DFT results

Ag2HgGeSe2Te2 [Fmm2], (110) surface, 9.2 Å film; GAM; E$_{vac}$ − E$_{VBM}$: 5.1 eV
MnRh$_3$Sc$_2$ (10$\bar{1}$0) surface [No. 164], d$_{slab}$ = 11.5 Å; DFT (r2SCAN); net magnetization: 0.8 Bohr magnetons per atom
As$_2$PtRb$_4$ [No. 166]; r2SCAN+SOC; DOS near E$_F$ (about ±0.4 eV): 0.635 states/eV per atom
AsClTe, sulfur atom occupying a chlorine lattice site in a sheet, 1/12 substitution; DFT (LDA) (remark: doubtful); work function: 5.5 eV
AgAlGeS4 [I-4]; DFT (r2SCAN); lattice constant a: 5.740 Å; lattice constant c: 9.653 Å
GaHfNV [No. 164], neutral hafnium-on-gallium antisite defect, 32-atom supercell, referenced to the pure elements; PET-OMat-S (machine-learned potential); defect formation enthalpy ΔH$_f$: 1.1 eV
AlO$_4$W [No. 12], rhenium atom occupying an aluminum lattice site, 1/8 substitution; MS-B86bl (remark: doubtful: the moment doesn't fit the electron count, so bands are partly filled on this k-mesh); calculated width of the largest electronic gap close to E$_F$: 0.425 eV; calculated electronic gap between occupied and empty levels: 0.000 eV
Br$_2$Hg [No. 164], freestanding sheet, 2L; r2SCAN+D3(BJ); E$_{vac}$ − E$_{VBM}$: 7.3 eV
IrRuScZr [No. 216]; r2SCAN+SOC; DOS near E$_F$ (about ±0.4 eV): 0.299 states/eV per atom
CoCuH$_6$K$_2$ (11$\bar{2}$0) surface [No. 164], d$_{slab}$ = 5.6 Å; DFT (PBEsol); E$_{vac}$ − E$_{VBM}$: 2.8 eV
Ni$_2$Pd$_2$Zn$_3$ (100) surface [No. 166], d$_{slab}$ = 10.0 Å; DFT (PBEsol); mean distance to the closest neighbouring atom: 2.458 Å; z$_{max}$ − z$_{min}$ of the slab's atomic positions: 9.296 Å; minimum interatomic distance: 2.399 Å
Ir$_4$Ni (100) surface [No. 87], d$_{slab}$ = 14.9 Å; DFT (PBEsol); DOS near E$_F$ (about ±0.2 eV): 1.283 states/eV per atom
Ge$_4$Ni$_3$PtRu$_3$ [No. 156], neutral nickel vacancy (site 3 of 3), 33-atom supercell, referenced to the pure elements; MACE-MPA-0 (machine-learned potential); defect formation enthalpy ΔH$_f$: 0.4 eV
2H delafossite AlCuO$_2$ (10$\bar{1}$0) surface, d$_{slab}$ = 9.9 Å; hybrid DFT (HSE06); E$_{surf}$: 1.0 J m⁻²
FeMn$_2$ (001) surface [No. 15], d$_{slab}$ = 5.9 Å; vdW-DF-cx (remark: doubtful: it includes the strain energy of another functional's geometry); E$_{surf}$: 3.7 J m⁻²
InAl4As2Sb3 [R3m], S substituting for As (site 1 of 2), 12.5% S; DFT (r2SCAN) (remark: doubtful: the moment doesn't fit the electron count, so bands are partly filled on this k-mesh); total spin magnetic moment of the cell: 0.567 μ_B; maximum spin magnetic moment on a single atom: 0.063 μ_B
Ti5Te8 [C2/m], neutral Ti vacancy (7-fold site), 26-atom cell, Te-rich; MACE-MPA-0 (machine-learned potential); defect formation enthalpy ΔH$_f$: 0.2 eV
PbN3Br [Pnma], (010) surface, 8.4 Å film; DFT (PBEsol); E$_{vac}$ − E$_{CBM}$: 3.3 eV
SrIrSi [P213], (001) surface, 6.4 Å film; DFT (r2SCAN); DOS near E$_F$ (about ±0.2 eV): 0.399 states/eV per atom
zinc-blende InAs [F-43m], Ca substituting for In, 1 in 16; DFT (r2SCAN) (remark: doubtful); substitution energy: -0.2 eV
IrSbTe [P213], (001) surface, 9.6 Å film; DFT (LDA) (remark: doubtful: the gap is so narrow that the bands may be crossed or inverted); calculated band gap: 0.1 eV
Pd3Cu13 [Amm2]; DFT (r2SCAN); DOS near E$_F$ (about ±0.4 eV): 0.291 states/eV per atom
AlAu$_2$BaGa [No. 67], cadmium atom occupying a gold lattice site (4-fold site), 1/12 substitution; hybrid DFT (HSE06); DOS near E$_F$ (about ±0.4 eV): 0.455 states/eV per atom
Ba$_2$FeLaO$_6$ [No. 225], rubidium atom occupying a barium lattice site, 1/8 substitution; DFT (r2SCAN) (remark: not the ground state); lattice constant a: 8.396 Å; mean distance between the dopant and its 12 nearest neighbours: 3.053 Å; relative change in volume per atom: 0.186 %
Al$_3$Ga$_2$N$_4$P [No. 160], neutral aluminum vacancy (site 2 of 3), 30-atom supercell; hybrid DFT (HSE06); DOS near E$_F$ (about ±0.4 eV): 0.054 states/eV per atom
Al$_3$CuGa$_4$La$_2$ [No. 21], silicon atom occupying a gallium lattice site (site 2 of 3), 1/12 substitution; DFT (r2SCAN); substitution energy: 0.6 eV
AgIn$_4$Zr$_5$ (101) surface [No. 123], d$_{slab}$ = 9.2 Å; vdW-DF3-opt1 (remark: doubtful: it includes the strain energy of another functional's geometry); E$_{surf}$: 1.8 J m⁻²
C$_4$Cs$_3$O$_4$Rb [No. 38]; DFT (PBEsol) (remark: doubtful: the cell and its end members may not have kept one structure); mixing enthalpy with respect to I4/mmm CsCO and I4/mmm RbCO: 5.253 meV/atom
At$_3$CsK$_2$ (10$\bar{1}$0) surface [No. 164], d$_{slab}$ = 4.5 Å; hybrid DFT (HSE06); calculated band gap: 3.3 eV
MgRh$_4$TiZn$_2$ [No. 123], aluminum atom occupying a zinc lattice site (site 1 of 2), 1/8 substitution; vdW-DF2 (remark: doubtful: it includes the strain energy of another functional's geometry); substitution energy: -1.8 eV
Pb$_3$SSe$_2$ [No. 15]; r2SCAN+rVV10; ΔE$_f$: -0.7 eV atom⁻¹
CoHfRuZr [No. 216]; DFT (LDA) (remark: doubtful: it includes the strain energy of another functional's geometry); ΔE$_f$: -0.5 eV atom⁻¹